Computed values

According to TASK, Si on Hf's site near the interface of Hf0.5Zr0.5O2/SiO2 on Si(001) (0.9 Å into the amorphous Hf0.5Zr0.5O2 from interface 2, the first interface of SiO2 with Hf0.5Zr0.5O2, at a site bonded to 6 O) (remark: one site in one model; shallow levels aren't counted) has an equilibrium charge state for any Fermi level position in the Si gap of 0.00 e.